Benchmark for SiO2 (P3121)

### Static dielectric constant
| source | value | notes |
|---|---|---|
| r2SCAN | 4.468 | calculated |
| LDA | 4.733 | calculated |
| PBEsol | 4.697 | calculated |
| lab | 4.5 | quartz, at 1.8 GHz |

### Lattice constant a
| source | value | notes |
|---|---|---|
| LDA | 4.877 Å | calculated |
| lab | 4.913 Å | α-quartz |
| lab | 4.913 Å | quartz, 298 K |
| lab | 4.91 Å | α-quartz |

### Bulk modulus
| source | value | notes |
|---|---|---|
| r2SCAN+rVV10 | 43 GPa | calculated |
| lab | 37.8 GPa | α-quartz, 298 K, adiabatic, constant electric field |
| lab | 36.5 GPa | quartz |
| lab | 37 GPa | quartz, 298 K |